First-principles data

[AM05] B3NaO5 (space group P2_1/c): lattice parameter a = 9.207 angstrom, b = 11.081 angstrom, unit cell dimension c = 12.187 angstrom, crystallographic angle β = 91.10 degrees